HfIrZn in Pnma; Meep, on r2SCAN; ER of the wire-grid polarizer (WGP) at 248 nm: 29.8 dB; WGP transmittance at 248 nm: 47 %
Mn3 Pt5 in Cmmm; r2SCAN+DMFT at 600 K with a fixed double counting, paramagnetic, from the conductivity under 0.5 eV; DMFT plasma frequency from the optical conductivity below 0.5 eV: 4.85 eV